- Sc2Ru4ZnGa [P4/mmm, tetragonal]: GGA-PBEsol cell volume per atom 14.5 Å³/atom
- ordered Si0.1Ge0.9 [I-4m2, tetragonal], under uniaxial strain of +0.8% in the [110] direction: r2SCAN0 calculated E_g 1.61 eV
- Ti6Mn3Al2Tl [Cmmm, orthorhombic]: HSE06 hybrid DFT (remark: without LO-TO splitting) highest Γ-point phonon frequency 357 cm-1
- LiNaNb2S6 [Pmm2, orthorhombic]: r2SCAN meta-GGA E_form -1.06 eV/atom
- ZnC4H4Se3S [P1, triclinic]: GGA-PBEsol static dielectric constant κ 5.3
- BaAlAuGa2 [Imm2, orthorhombic]: GGA-PBEsol minimum optical phonon frequency ω_min at the Γ point (imaginary modes negative) 72.14 cm-1, dimensionless electron–phonon coupling λ_el-ph 0.473, electron mean free path (EMFP) at 300 K 7.263 nm
- Mg4HgZnTe6 [P3m1]: SevenNet-l3i5 (machine-learned potential) cell volume per atom 34.2 Å³/atom
- Y2MoNbSi2 [P-4m2]: PET-OMat-S (machine-learned potential) E_form -0.60 eV/atom